First-principles data

| Compound | Space group | Theory | Remark | Energy relative to the P6422 phase [meV/atom] |
|---|---|---|---|---|
| trigonal TiO₂ | P3₂21 | PBE+U | doubtful: it includes the strain energy of another functional's geometry | 0.01 |
| tetragonal CO₂ | P4₂/mnm | SevenNet-l3i5 (machine-learned potential) | - | 535.7 |